Simulation summary

r²SCAN+D3(BJ) predicts that Au2As2SeS [Pc] has a formation energy from the elements of -0.12 eV per atom.